Computed values

Formula & Symmetry & Method & Result \\
\hline
CrCsP$_2$S$_5$Se$_2$ & C2, no. 5 & r2SCAN+rVV10 & shortest P–S bond length 2.02 Å; shortest P–Se bond length 2.18 Å; shortest Cr–S bond length 2.42 Å; shortest Cs–S bond length 3.48 Å \\
IO$_6$Sc$_2$ & P4$_2$/mnm, no. 136 & DFT-r2SCAN & shortest I–O bond length 1.99 Å; shortest Sc–O bond length 2.10 Å \\
potassium chromium uranium selenide (K$_2$CrU$_2$Se$_6$) & C2/m, no. 12 & r2SCAN+rVV10 & shortest Cr–Se bond length 2.64 Å; shortest U–Se bond length 2.86 Å; shortest K–Se bond length 3.26 Å \\
Ca2LaBiO6 & P21/c & DFT-r2SCAN & shortest Bi–O bond length 2.09 Å; shortest La–O bond length 2.32 Å; shortest Ca–O bond length 2.33 Å \\
intermetallic SrInSn$_4$ & F-43m, no. 216 & DFT-r2SCAN & Sn–Sn nearest-neighbor distance 3.13 Å; shortest Sr–Sn bond length 3.69 Å; shortest In–Sn bond length 3.70 Å \\
Ca3Pt3Ga8 & Immm & DFT-r2SCAN & shortest Pt–Ga bond length 2.53 Å; shortest Ca–Pt bond length 3.01 Å; shortest Ca–Ga bond length 3.07 Å \\
intermetallic Y$_3$Co$_3$Cu & Cmcm, no. 63 & DFT-r2SCAN & Co–Co nearest-neighbor distance 2.30 Å; shortest Co–Cu bond length 2.49 Å; shortest Y–Co bond length 2.81 Å \\
Ca2Ir3CuSn4 & P-4m2 & DFT-r2SCAN & shortest Ir–Sn bond length 2.59 Å; shortest Cu–Sn bond length 2.62 Å; shortest Ca–Sn bond length 3.40 Å \\
cadmium monoxide (CdO) & P6$_3$mc, no. 186 & DFT-r2SCAN & shortest Cd–O bond length 2.19 Å \\
NaFe2(HPO4)(PO4) & P-1 & r2SCAN+U & shortest H–O bond length 1.01 Å; shortest P–O bond length 1.53 Å; shortest Fe–O bond length 1.95 Å; shortest Na–O bond length 2.35 Å \\
AsTeU & P4/nmm, no. 129 & r2SCAN+rVV10 & As–As nearest-neighbor distance 2.92 Å; shortest U–As bond length 3.05 Å; shortest U–Te bond length 3.14 Å \\
intermetallic Mg$_2$IrPt & P4/mmm, no. 123 & DFT-r2SCAN & shortest Mg–Ir bond length 2.67 Å; shortest Mg–Pt bond length 2.71 Å \\
MnCo & Imma & DFT-r2SCAN & Co–Co nearest-neighbor distance 2.38 Å; shortest Mn–Co bond length 2.51 Å \\
yttrium palladium gold silicide (YPdAuSi$_2$) & I-4m2, no. 119 & DFT-r2SCAN & Si–Si nearest-neighbor distance 2.30 Å; shortest Au–Si bond length 2.50 Å; shortest Pd–Si bond length 2.50 Å; shortest Y–Si bond length 3.16 Å \\
intermetallic LaPtAg & Pmma, no. 51 & DFT-r2SCAN & Ag–Ag nearest-neighbor distance 2.67 Å; shortest Pt–Ag bond length 2.71 Å; shortest La–Pt bond length 3.07 Å \\
Cs2PuI5Cl & I4mm & r2SCAN+rVV10 & shortest Pu–Cl bond length 2.57 Å; shortest Pu–I bond length 2.98 Å; shortest Cs–I bond length 4.07 Å \\